[r²SCAN+rVV10] F/Cu(100) with 7.9 F atoms nm⁻² adsorbed on the originally clean surface, 1.01 nm² surface cell (remark: from a provisional projection): pre-modification mean ICOHP of the Cu-Cu back bonds that survive, at surface Cu that becomes bonded to 1 added F = -0.91 eV, mean ICOHP of the intact Cu–Cu back bonds after modification, for surface Cu bonded to 1 added F = -0.79 eV